Task: estimate the r²SCAN result for Al1 In1 Mg1 O4 (space group R3m, rhombohedral) (+2% [0001] uniaxial strain, lateral dimensions fixed).
Answer: mean NN distance 1.957 Å, shortest O–X distance (X in the first shell) 1.879 Å and maximum distance from O to its first-shell neighbors 2.191 Å

Q: What does r²SCAN give for Al1 Ca3 Ga2 La3 Si3 (space group C2, monoclinic)?
A: The lowest optical-branch frequency at the BZ center (negative for an imaginary mode) is 91.77 cm-1.

Q: What does GGA-PBEsol give for yttrium pentaphosphide (space group P2_1/m, monoclinic) (ε_[010] = -1.6%, uniaxial) (remark: doubtful: the gap is so narrow that the bands may be crossed or inverted)?
A: The calculated smallest valence-to-conduction band gap at the same k-point is 0.713 eV.

Task: estimate the r²SCAN result for WNb2Rh3 (space group P4/mmm).
Answer: calculated energy band gap 0.00 eV

Task: estimate the GGA-PBEsol result for SrCO3 (space group P21/m).
Answer: mean electronic dielectric constant ε_∞ 2.792 and zero-frequency electronic refractive index (directional average) 1.671
Experiment gives SrCO3 (Pnma) a refractive index of 1.61 (at 589 nm).

Task: estimate the HSE result for Hg2 Mg1 Se1 Te2 (space group Imm2, orthorhombic) (at 3 GPa).
Answer: volume per atom 30.5 Å^3/atom

Task: estimate the r2SCAN+D3(BJ)+SOC result for NaLiRaSnSe4 (space group I-4) (+2.4% uniaxial strain along [001]).
Answer: energy relative to the unstrained structure 1.574 meV/atom and uniaxial stress (+ tensile, − compressive) 0.710 GPa

Q: What does r²SCAN give for Cs1 S2 Y1 (space group P6_3/mmc, hexagonal) (remark: without LO-TO splitting)?
A: The top zone-centre optical mode is 309 cm-1.

Q: What does GGA-PBEsol give for Fe3 Ge2 Sn1 (space group P6/mmm, hexagonal) (remark: without LO-TO splitting)?
A: The top zone-centre optical mode is 314 cm-1.

Q: What does GGA-PBEsol give for BaGa (space group Imma)?
A: The electron-phonon resistivity at 300 K is 77.7 μΩ cm.

Q: What does BEEF-vdW give for chalcopyrite copper indium telluride (-1.5% equibiaxial strain in (110)) (remark: without LO-TO splitting)?
A: The top zone-centre optical mode is 161 cm-1.

Task: estimate the HSE result for Al3 Ru4 W1 (space group P4/mmm, tetragonal).
Answer: calculated energy band gap 0.00 eV

Task: estimate the r²SCAN result for Ag1 Zn1 Zr1 (space group P-6m2, hexagonal).
Answer: volume per atom 17.7 Å^3/atom

Q: What does WC give for In1 Sc2 Zn1 (space group Pmmm, orthorhombic)?
A: The ΔE_f is -0.46 eV/atom.

Task: estimate the PET-MAD-S 1.6+D3(BJ) (machine-learned potential) result for O4 Sn1 Zr1 (space group Cmmm, orthorhombic).
Answer: volume per atom 12.4 Å^3/atom

Q: What does r2SCAN+rVV10 give for Sn2Sb2STe4 (space group P-3m1) (remark: doubtful: the gap is so narrow that the bands may be inverted)?
A: The m_e* is 0.11 m₀.

Q: What does AM05 give for Ca1 Ni2 Si1 (space group P6_3/mmc, hexagonal)?
A: The calculated energy band gap is 0.00 eV.

Task: estimate the PET-OMat-S (machine-learned potential) result for zirconium carbosulfide MAX phase (space group P6_3/mmc, hexagonal) (-1.5% equibiaxial strain in (10-10)).
Answer: energy relative to the unstrained structure 7.794 meV/atom and average in-plane stress (tensile positive) -5.421 GPa

Task: estimate the GGA-PBEsol result for H2 O2 S1 Sc2 Se1 (space group Pm, monoclinic).
Answer: compression modulus 58 GPa

Task: estimate the SOGGA result for Au1 Ca1 Pd1 Zn1 (space group R3m, rhombohedral).
Answer: ΔE_f -0.50 eV/atom

Task: estimate the HSE result for Ag1 Ca2 Ge4 Mn3 (space group C222, orthorhombic).
Answer: ΔE_f -0.39 eV/atom

Q: What does HSE12s give for Au1 Hf2 Pd1 (space group Fm-3m, cubic)?
A: The elastic stiffness constant C44 is 40.82 GPa and the polycrystalline Poisson's ratio ν (Hill average) is 0.429.

Q: What does GGA-PBEsol give for Cu1 Mo1 Ru5 W1 (space group Amm2, orthorhombic)?
A: The electron-phonon resistivity at 300 K is 27.9 μΩ cm.

Q: What does GGA-PBEsol give for Ag2 Cu3 Ir1 (space group P2/m, monoclinic) (remark: without LO-TO splitting)?
A: The top zone-centre optical mode is 238 cm-1.